compound, space group, case, method, result
SrPd5Bi2, -, "(001) film, about 12 Å thick (on the ordered crystal's own axes)", DFT-PBEsol, density of states within about 0.2 eV of the Fermi level 0.667 states/eV per atom
Mg2YAs2, -, "(11-20)-oriented slab, thickness t ≈ 11 Å (ordered-cell indices), Al substitution at the outermost Mg sites", DFT (LDA), density of states within about 0.2 eV of the Fermi level 0.241 states/eV per atom
NbCr, Pm-3m, "(110) surface plane, 10.8 Å slab", DFT (LDA), density of states within about 0.2 eV of the Fermi level 1.139 states/eV per atom
BaSr4Zn, P4/mmm, -, r2SCAN-L, density of states within about 0.2 eV of the Fermi level 1.349 states/eV per atom
CaMgIn, Pnma, "(001) surface plane, 4.4 Å slab", r2SCAN+SOC, density of states within about 0.2 eV of the Fermi level 1.080 states/eV per atom
Mg3YCu3, P63/m, "(0001) surface, 10.9 Å film", DFT-HSE06, density of states within about 0.2 eV of the Fermi level 0.428 states/eV per atom
ReOF2, C2/m, -, rVV10, density of states within about 0.2 eV of the Fermi level 0.253 states/eV per atom
RhPt2Al3, P4/mmm, -, r2SCAN+SOC, density of states within about 0.2 eV of the Fermi level 0.362 states/eV per atom
La4Pd2Sn5, C2/m, "(110) surface plane, 4.3 Å slab", DFT-PBEsol, density of states within about 0.2 eV of the Fermi level 0.911 states/eV per atom
Hf2TiN, Immm, "(010) surface, 10.2 Å film", HSE12s, density of states within about 0.2 eV of the Fermi level 0.488 states/eV per atom
Ni2ZrGe2, P4/nmm, "(100) surface, 3.8 Å film", TM, density of states within about 0.2 eV of the Fermi level 0.896 states/eV per atom
Mn3Fe4, C2/m, -, DFT-HSE06, density of states within about 0.2 eV of the Fermi level 0.420 states/eV per atom; spin polarisation near the Fermi level -56.00 %; largest spin moment on one atom 3.602 μB
dititanium carbide (Ti2C), -, "(100)-oriented slab, about 10 Å thick, with chromium in place of the outermost titanium", DFT-HSE06, density of states within about 0.2 eV of the Fermi level 0.296 states/eV per atom; spin polarisation near the Fermi level 20.16 %; largest spin moment on one atom 2.821 μB
Nb2CuSi2, Immm, "(100) surface plane, 5.5 Å slab", r2SCAN+SOC, density of states within about 0.2 eV of the Fermi level 1.034 states/eV per atom
MgZrZn2, Fm-3m, -, HSEsol, density of states within about 0.2 eV of the Fermi level 0.281 states/eV per atom; mean Fermi velocity 6.274 10⁵ m/s
Ta2Ru3Al, P4/mmm, "(101) surface plane, 8.8 Å slab", DFT-HSE06, density of states within about 0.2 eV of the Fermi level 0.358 states/eV per atom